DFT results

- Y2Fe2Br in P63/mmc: r2SCAN (remark: the magnetic order is undecided) largest atomic moment 1.58 μB, magnetisation 0.00 T, size of the spin polarisation at Fermi level 0.0 %, lead of parallel spins over the best other order -1 meV per magnetic atom
- Rb$_{9}$Mn$_{2}$Se$_{4}$Cl$_{5}$ in I4/mmm, #139: r²SCAN+rVV10 largest atomic moment 4.22 μB, magnetisation 0.00 T, lead of parallel spins over the best other order -135 meV per magnetic atom
- Sr$_{3}$Co$_{2}$O$_{5}$Cl$_{2}$ in Immm, #71: r²SCAN+U+rVV10 largest atomic moment 2.81 μB, magnetisation 0.00 T
- W$_{2}$TeCl$_{5}$ in C2/m, #12: r²SCAN+rVV10 largest atomic moment 1.06 μB, magnetisation 0.00 T, lead of parallel spins over the best other order -101 meV per magnetic atom
- Rb2U3O9 in Pmmm: r2SCAN largest atomic moment 0.90 μB, magnetisation 0.00 T, lead of parallel spins over the best other order -8 meV per magnetic atom
- PaUIr2 in F-43m: r2SCAN largest atomic moment 1.01 μB, magnetisation 0.16 T, size of the spin polarisation at Fermi level 82 %, lead of parallel spins over the best other order 20 meV per magnetic atom
- NiGeSe$_{3}$ in R$\bar{3}$, #148: r²SCAN+rVV10 largest atomic moment 0.91 μB, magnetisation 0.11 T, size of the spin polarisation at Fermi level 100 %, lead of parallel spins over the best other order 16 meV per magnetic atom
- Li$_{2}$MnFe$_{2}$O$_{5}$ in C2, #5: r2SCAN largest atomic moment 3.67 μB, magnetisation 0.00 T, lead of parallel spins over the best other order -384 meV per magnetic atom